Nb7B4C4 (space group Immm, no. 71); DFT (r2SCAN); absorptive part ε2 of the interband dielectric function averaged from 800 to 2500 nm: 31
Sn3AuSr2 (space group Fmmm, no. 69); DFT (r2SCAN); absorptive part ε2 of the interband dielectric function averaged from 800 to 2500 nm: 19
GaIr4La2Sb3 (space group P-4m2, no. 115); DFT (r2SCAN); absorptive part ε2 of the interband dielectric function averaged from 800 to 2500 nm: 26
GaPdZr2 (space group Amm2, no. 38); DFT (r2SCAN); absorptive part ε2 of the interband dielectric function averaged from 800 to 2500 nm: 35